Simulation summary

compound & symmetry & theory & remark & result \\
\hline
Mo$_{3}$Zn$_{2}$C & P4$_{1}$32 & r2SCAN & - & Fermi velocity (RMS average) 1.96 10⁵ m/s \\
RbLuS$_{2}$ & R-3m & r²SCAN+rVV10 & without LO-TO splitting & top zone-centre optical mode 290 cm-1 \\